According to r²SCAN+rVV10, Cs3Mg2PuBr9 (P-3m1) has a sizes of spin moments (with spin-orbit coupling, Pu) of 5.30 μB and a net spin moment (with spin-orbit coupling) of 5.81 μB per formula unit. According to DFT (r2SCAN), AgIrF6 (I-4m2) has a sizes of spin moments (with spin-orbit coupling, Ir) of 0.81 μB. At the DFT (r2SCAN) level, bismuth gallium ruthenium oxide (BiGaRuO6) (P42nm, tetragonal) shows a sizes of spin moments (with spin-orbit coupling, Ru) of 1.14 μB. According to r²SCAN+U, LaMgCrSnO6 (Pc) has a sizes of spin moments (with spin-orbit coupling, Cr) of 2.40 μB and a net spin moment (with spin-orbit coupling) of 3.00 μB per formula unit. According to DFT (r2SCAN), manganese platinum germanide (MnPtGe) (Pnma, orthorhombic) has a sizes of spin moments (with spin-orbit coupling, Mn) of 4.15 μB. At the DFT (r2SCAN) level, chromium palladium telluride (CrPd6Te) (P4/mmm, tetragonal) shows a sizes of spin moments (with spin-orbit coupling, Cr) of 3.40 μB. According to DFT (r2SCAN), sodium calcium protactinium fluoride (Na2CaPaF8) (I-4m2, tetragonal) has a sizes of spin moments (with spin-orbit coupling, Pa) of 0.72 μB and a net spin moment (with spin-orbit coupling) of 0.87 μB per formula unit. At the DFT (r2SCAN) level, calcium rhodium hafnium oxide (Ca2RhHfO6) (P21/c, monoclinic) shows a sizes of spin moments (with spin-orbit coupling, Rh) of 0.51 μB and a net spin moment (with spin-orbit coupling) of 0.98 μB per formula unit. At the DFT (r2SCAN) level, CoIr intermetallic (P-6m2, hexagonal) shows a sizes of spin moments (with spin-orbit coupling, Co) of 2.13 μB, a sizes of spin moments (with spin-orbit coupling, Ir) of 0.52 μB and a net spin moment (with spin-orbit coupling) of 2.51 μB per formula unit. According to r²SCAN+rVV10, CeNpSe2S (Cmcm, orthorhombic) has a sizes of spin moments (with spin-orbit coupling, Ce) of 1.02 μB, a sizes of spin moments (with spin-orbit coupling, Np) of 3.44 μB and a net spin moment (with spin-orbit coupling) of 4.86 μB per formula unit. At the r²SCAN+rVV10 level, francium sodium europium iodide (Fr2NaEuI6) (Fm-3m, cubic) shows a sizes of spin moments (with spin-orbit coupling, Eu) of 6.42 μB and a net spin moment (with spin-orbit coupling) of 6.12 μB per formula unit. According to DFT (r2SCAN), barium bismuth ruthenium oxide (Ba3BiRu2O9) (P-3m1, trigonal) has a sizes of spin moments (with spin-orbit coupling, Ru) of 1.35 μB. At the r²SCAN+U level, ytterbium vanadium fluoride (Yb2VF8) (P-1, triclinic) shows a sizes of spin moments (with spin-orbit coupling, Yb) of 0.44 μB and a sizes of spin moments (with spin-orbit coupling, V) of 1.59 μB. At the DFT (r2SCAN) level, Co5Ir3 (Cmmm) shows a sizes of spin moments (with spin-orbit coupling, Co) of 2.13 μB, a sizes of spin moments (with spin-orbit coupling, Ir) of 0.75 μB and a net spin moment (with spin-orbit coupling) of 12.46 μB per formula unit. At the r²SCAN+U level, NaPuMoO4(SeO4) (I-4, tetragonal) shows a sizes of spin moments (with spin-orbit coupling, Pu) of 4.28 μB and a net spin moment (with spin-orbit coupling) of 4.84 μB per formula unit. According to r²SCAN+rVV10, Ba2ScNpS6 (P21/c) has a sizes of spin moments (with spin-orbit coupling, Np) of 2.10 μB. According to DFT (r2SCAN), Co7Ir3 (C2/m) has a sizes of spin moments (with spin-orbit coupling, Co) of 2.10 μB, a sizes of spin moments (with spin-orbit coupling, Ir) of 0.75 μB and a net spin moment (with spin-orbit coupling) of 16.30 μB per formula unit. At the r²SCAN+U level, CrTiSbO6 (P42nm) shows a sizes of spin moments (with spin-orbit coupling, Cr) of 2.43 μB. According to r²SCAN+rVV10, barium silver plutonium selenide (BaAgPuSe3) (Cmcm, orthorhombic) has a sizes of spin moments (with spin-orbit coupling, Pu) of 4.67 μB and a net spin moment (with spin-orbit coupling) of 4.86 μB per formula unit. At the r²SCAN+rVV10 level, silver neptunium chloride (Ag3NpCl7) (Cm, monoclinic) shows a sizes of spin moments (with spin-orbit coupling, Np) of 2.73 μB and a net spin moment (with spin-orbit coupling) of 2.87 μB per formula unit. At the DFT (r2SCAN) level, strontium cerium plutonium nitride (Sr3CePu2N6) (C2/m, monoclinic) shows a sizes of spin moments (with spin-orbit coupling, Pu) of 3.54 μB and a net spin moment (with spin-orbit coupling) of 7.69 μB per formula unit. At the DFT (r2SCAN) level, thallium ruthenium fluoride (TlRuF5) (C2/c, monoclinic) shows a sizes of spin moments (with spin-orbit coupling, Ru) of 1.14 μB. At the r²SCAN+rVV10 level, Rb2LiUS4 (P2/m) shows a sizes of spin moments (with spin-orbit coupling, U) of 1.06 μB. According to DFT (r2SCAN), NaYb(BH4)4 (C2/c, monoclinic) has a sizes of spin moments (with spin-orbit coupling, Yb) of 0.83 μB and a net spin moment (with spin-orbit coupling) of 0.92 μB per formula unit.